Computed values

SnGe9Si2 (Cm), As substituting for Ge (site 4 of 9), 1 in 27 | HSE06 | calculated maximum gap around the Fermi energy 0.501 eV | calculated HOMO-LUMO gap 0.000 eV
RbTaP₂O₈ (No. 12), F on the O site (F_O) (site 2 of 3), sublattice concentration 1/24 | HSE06 | calculated maximum gap around the Fermi energy 4.471 eV | calculated HOMO-LUMO gap 0.204 eV | total spin magnetic moment of the cell 1 Bohr magnetons | highest spin magnetic moment among all atomic sites 0.229 Bohr magnetons